Simulation summary

| compound | space group | system | method | remark | result |
|---|---|---|---|---|---|
| β-molybdenum disilicide | No. 180 | - | DFT-r2SCAN | doubtful: two programs disagree under PBEsol | extinction coefficient at 589 nm 2.604 |
| beta-tin Si | I41/amd | - | DFT (LDA) | doubtful | extinction coefficient at 589 nm 5.474 |
| HgBaKSb | No. 129 | - | DFT-PBEsol | doubtful | extinction coefficient at 589 nm 3.360 |
| AlGa<sub>3</sub>In<sub>4</sub>As<sub>8</sub> | No. 115 | on the lattice of In4Ga3AlSb8 | DFT-r2SCAN | doubtful | extinction coefficient at 589 nm 1.906; refractive index at 193 nm 0.876 |